{"compound": "W (110), bare", "system": "reaction C3H9Si* → CH3* + C2H6Si* at a full inhibitor layer of chlorotrimethylsilane (bound by SiMe3Cl → SiC3H9* + Cl*; 2.0 per nm²), 1.48 nm² cell", "method": "transition-state theory on r²SCAN+rVV10", "remark": "this method missed its lab check on layers' densities and losses; with estimated vibrations", "Arrhenius activation energy of the forward reaction at 250 °C [eV]": 0.70, "forward log10 A (A in s⁻¹, 250 °C)": 13.2, "log10(k_f/s⁻¹) at 250 °C": 6.5, "log₁₀ of the forward reaction rate per surface site (s⁻¹) at 250 °C, back reaction ignored": 6.5}
{"compound": "Mo (110), bare", "system": "reaction C8H20NSi* → CH2* + C7H18NSi* at a full inhibitor layer of butyl(dimethylamino)dimethylsilane (bound by SiMe2(nBu)(NMe2) → SiC8H20N* + ½ H2; 2.0 per nm²), 1.54 nm² cell", "method": "transition-state theory on optB88-vdW//r²SCAN+rVV10", "remark": "r2SCAN+rVV10 missed its lab check on layers' densities and losses; an unconfirmed saddle; with estimated vibrations", "Arrhenius activation energy of the forward reaction at 250 °C [eV]": 0.41, "log10(k_f/s⁻¹) at 250 °C": 9.5, "log₁₀ of the forward reaction rate per surface site (s⁻¹) at 250 °C, back reaction ignored": 9.5}